Simulation summary

BEEF-vdW on rev-vdW-DF2 geometries gives an ordered monolayer of the carboxylic acid C9H18O2 (R-COOH → RCOO* + H*, R = octyl, H* on a surface anion) on clean rutile SnO2 (110) surface (coverage 4.66 molecules nm⁻², 2 per surface cell) (remark: this kind of calculation missed its lab check; sensitive to the slab's thickness; such changes were mostly too negative; not every molecule is bonded to the surface; protons moved, so the layer isn't quite the equation's product) a change in work function on coating (the step in the vacuum level, with no band bending) of -2.11 eV. RPBE//rev-vdW-DF2 gives Si3H8 on the Si-terminated TiSi2(111) slab (Strukturbericht C54, initial I adatom density 5.9 per nm²) (periodic surface cell of 1.36 square nanometres) (remark: the same calculation in rev-vdW-DF2 missed its lab check on clean surfaces; it may split as it lands; an adsorbed state may be short-lived; the layer has a lower arrangement that the search missed; it binds differently on the clean surface) a change in adsorption energy from the clean surface (positive if weaker) of 0.04 eV. PBEsol on HSE06 geometries predicts that a substitutional Mg atom complexed with a substitutional Si atom in cubic carbon [Fd-3m] (charge +1, spin 1/2, about Cs symmetry, nucleus: C with 3 C at 1.52 to 1.53 Å and 1 Si at 1.82 Å, 4.18 Å from the atom with the most spin) (remark: probably depends on the cell's size) has an isotropic ¹³C hyperfine coupling a of 13.1 MHz, an axial ¹³C hyperfine coupling b (A∥ = a + 2b) of 8.65 MHz and a net spin on the atom (in its Voronoi cell) of 0.069 electrons. LAK on r²SCAN geometries gives an O atom (bonded to 1 In and 2 Zn; to 1 In and 3 Zn without the defect; 2.70 Å from the defect) at interstitial H (charge -1; as H on metal; nearest metals Zn at 1.6 Å, Zn at 1.7 Å, Zn at 2.8 Å, Zn at 2.8 Å and Ga at 3.0 Å) in amorphous In-Ga-Zn oxide (In:Ga:Zn = 2:1:3) (remark: such values missed their lab check; a learned potential made the glass; usually not the lowest form at this charge) a quadrupole coupling C_Q of ¹⁷O of 3.69 MHz. r²SCAN ΔSCF gives an O atom (of a hydroxyl; neighbours Zn at 1.93 Å (which has 4 O), Zn at 1.94 Å (4 O); H at 0.983 Å; 0.98 Å from the defect) at interstitial H (charge +1; as a hydroxyl; nearest metals Zn at 2.4 Å, Ga at 2.5 Å, Zn at 2.5 Å, In at 2.9 Å and In at 3.1 Å) in a-In–Ga–Zn–O with cation ratio In:Ga:Zn = 3:2:1 (remark: a learned potential made the glass; without the cell's charged background, about 0.2 eV higher per unit of positive charge) a core-level O 1s binding-energy shift (relative to its element's mean in the defect-free film) of 0.76 eV. PBEsol ΔSCF on r²SCAN+rVV10 geometries gives a surface Hf atom (bonded to 4 F and O, and to N of the adsorbate; 0.1 Å above the adsorbate-free surface's top heavy atom) beside intact adsorbed Hf(NEtMe)4 on monoclinic HfO2 (-111) surface after fluorination (18.3 × 10¹⁴ F atoms/cm²) (adsorbate coverage of 0.76 per nm²) (remark: its lab check passed, but had no case like this; the surface is metastable, as it has a lower form; its calibration, in a metal, may not carry over; a bond of the surface opens; less sure, as electrons probably drifted into a level that the hole pulls down; less sure for a transition metal in a compound) a core-level Hf 4f7/2 binding energy (from the vacuum level of the adsorbate-free surface, calibrated to one measured line) of 23.70 eV. HSE06 on r²SCAN geometries gives an O atom (bonded to 4 In; 3.21 Å from the defect) at an O vacancy (charge 0; the missing O was bonded to 4 In; nearest metals In at 1.9 Å, In at 2.3 Å, In at 2.6 Å, In at 2.6 Å and In at 2.8 Å) in a-In–Ga–Zn–O with cation ratio In:Ga:Zn = 3:1:1 (remark: such values missed their lab check; a learned potential made the glass; it may ionize in a larger cell) a quadrupole coupling C_Q of ¹⁷O of 3.32 MHz. HSE06 hybrid DFT gives Mg on Si's site next to Si on N's site in β-Si3N4 [P63/m] (charge 0, spin 1/2, on the N site with 3 Si at a mean 1.73 Å, about Cs symmetry, nucleus: N with 3 Si at 1.72 to 1.76 Å, 1.76 Å from the atom with the most spin, mean of 2 alike) an isotropic ¹⁴N hyperfine coupling a of 17.6 MHz, an axial ¹⁴N hyperfine coupling b (A∥ = a + 2b) of 2.35 MHz, a quadrupole coupling eQVzz/h of ¹⁴N of -2.15 MHz, a field-gradient asymmetry η of 0.06, a net spin on the atom (in its Voronoi cell) of 0.048 electrons and a net s spin on the atom (in its PAW sphere) of 0.006 electrons. ωB97X-D3(BJ) gives the gas-phase protolysis Sc(acac)3 + HI → Sc(acac)2I + Hacac (Hacac: acetylacetone (enol), acac: acetylacetonate) a reaction entropy at 298 K and 1 bar of 37.9 J/(mol K) and a zero-point contribution to the reaction enthalpy of 15.8 kJ/mol. transition-state theory on r²SCAN+rVV10 gives the reaction Y-O + NH3 → Y-NH2 + H-O of one molecule with one Y-O bond in amorphous Y2O3 (at one 2.21 Å bond picked as typical, with the attacked Y bonded to 6 O, and the leaving O to 4 Y at angles of 94°, 106° and 132° to the bond) (remark: not checked against measurements; a learned potential made the glass; other bonds change too; may be several orders of magnitude too high; the search is unsure in glasses with a metal; the highest of 2 saddles; includes the molecule's move from another atom, where it may react more easily; the attacked bond doesn't fully break; no tunnelling or back reaction) a log10 of the rate constant in s⁻¹ (once the molecule is beside the bond, 25 °C) of -5.4. rev-vdW-DF2 gives Me-amd* + SiCl3* formation from SiCl3N(C(CH3)(NCH3))(CH3)* on (110)-oriented, Co/Si-terminated CoSi2 (Me-amd: N,N'-dimethylacetamidinate) (remark: this method missed its lab check; the saddle is mainly another motion than the bond's breaking) an energy of the transition state relative to the gas-phase reactant of -0.11 eV. rev-vdW-DF2 gives Ru(dmbd) adsorbed on Al/Ru-terminated RuAl(110) (dmbd: 2,3-dimethylbutadiene) a net Bader charge on the adsorbate of -0.43 e, a work function change on adsorption (one adsorbate per 1.01 nm²) of -0.70 eV and a highest harmonic wavenumber of the adsorbate of 3125 cm-1.